First-principles data

crystal, symmetry, system, functional, remark, surface energy γ [J/m²], experimental value
ordered Hf₀.₅Ti₀.₅Si(010) slab, Pmc2₁, 15.4 Å thick film, PBE, -, 2.36, -
ordered Sn₀.₅Ge₀.₅O₂(001) slab, P2₁/c, 9.8 Å thick film, PBEsol, -, 1.44, -
hexagonal SnTi₃(0001) slab, -, 7.1 Å thick film, PBE, -, 1.62, -
MnBi, P63/mmc, "(11-20) surface, 8.4 Å film", LDA, doubtful: it includes the strain energy of another functional's geometry, 1.04, -
titanium niobium oxide (TiNbO₄), Pnc2, "(010) slab, 9.3 Å thick film", r2SCAN, doubtful: it includes the strain energy of another functional's geometry, 1.50, -
Pt-Cu compound PtCu₂, I4/mmm, "(100) slab, 6.9 Å thick film", PBEsol, -, 2.14, -
NiAs-type BiPt(112̄0) slab, -, 8.7 Å thick film, LDA, -, 0.90, -
AsIr₂S₂Sb(001) slab, P2₁, 11.8 Å thick film, PBE, doubtful: it includes the strain energy of another functional's geometry, 1.14, -
C40 Ge₂Ta(0001) slab, -, 4.5 Å thick film, PET-MAD-S 1.6 (machine-learned potential), -, 1.63, -
SeTe₈(100) slab, C2, 11.1 Å thick film, PBE, doubtful: it includes the strain energy of another functional's geometry, 0.07, -
CsCl-type CoTi(110) slab, -, 4.2 Å thick film, PBE, -, 1.78, -
iridium platinum germanide (IrPtGe₂), Pmn2₁, "(100) slab, 7.3 Å thick film", LDA, -, 1.89, -
ordered Hf₀.₅Ti₀.₅N(101̄0) slab, P3̄m1, 8.0 Å thick film, MACE-MPA-0 (machine-learned potential), -, 1.61, -
B2 AlNi(110) slab, Pm3̄m, 10.2 Å thick film, PBE, -, 1.58, -
ordered CdSe₀.₅Te₀.₅(112̄0) slab, P3m1, 11.1 Å thick film, PBEsol, -, 0.24, -
ordered Mg₀.₅Cd₀.₅Se(112̄0) slab, R3m, 8.6 Å thick film, PBEsol, doubtful: it includes the strain energy of another functional's geometry, 0.41, -
anti-rutile NTi₂(001) slab, -, 4.6 Å thick film, r2SCAN, doubtful: it includes the strain energy of another functional's geometry, 2.81, -
beta-TaNO, P21/c, "(001) surface, 7.7 Å film", PBE, -, 1.53, -
white tin (Sn), -, "(110) slab, 12.4 Å thick film", PBE, doubtful: it includes the strain energy of another functional's geometry, 0.46, "Sn (I41/amd): mean surface energy 0.685 J/m² (solid-vapour, at the melting point)"
ordered W₀.₆Mo₀.₄Si₂(001) slab, Fmmm, 11.3 Å thick film, r²SCAN+rVV10, doubtful: it includes the strain energy of another functional's geometry, 2.56, -
In2Ga3As5, Cm, "(010) surface, 4.1 Å film", MACE-MPA-0+D3(BJ) (machine-learned potential), -, 0.66, -
Ni-Fe compound Ni₃Fe, I4/mmm, "(100) slab, 5.3 Å thick film", PBEsol, doubtful: it includes the strain energy of another functional's geometry, 3.00, -
Ti, P6/mmm, "(10-10) surface, 6.6 Å film", MEAM (force field), -, 2.79, Ti (P63/mmc): mean surface energy 1.7 J/m²
NiPd, R-3m, "(11-20) surface, 3.9 Å film", PET-OMat-S (machine-learned potential), -, 1.73, -
cotunnite-type BaH₂(010) slab, -, 4.1 Å thick film, optB88-vdW, doubtful: it includes the strain energy of another functional's geometry, 0.56, -
palladium nickel germanide (PdNiGe₂), Pmn2₁, "(100) slab, 7.0 Å thick film", PBEsol, -, 1.49, -
YInN2, P4/mmm, "(110) surface, 9.5 Å film", r2SCAN, -, 0.96, -
hafnium titanium nitride (Hf₂TiN₃), P3̄m1, "(101̄0) slab, 10.8 Å thick film", PBEsol, -, 2.95, -
tantalum niobium oxide (TaNbO₅), Cm, "(010) slab, 5.8 Å thick film", SevenNet-l3i5 (machine-learned potential), -, 0.64, -
face-centered cubic Pd(110) slab, -, 4.2 Å thick film, MEAM (force field), -, 1.65, "Pd (fcc, Fm-3m): mean surface energy 2.1 J/m²"
ferrite (Fe), -, "(111) slab, 4.1 Å thick film", PET-OMat-S (machine-learned potential), -, 2.74, Fe (Im-3m): mean surface energy 1.95 J/m² (in ultra high vacuum or helium)
ordered W₀.₅Mo₀.₅N(100) slab, Imm2, 4.3 Å thick film, LDA, doubtful: it includes the strain energy of another functional's geometry, 2.68, -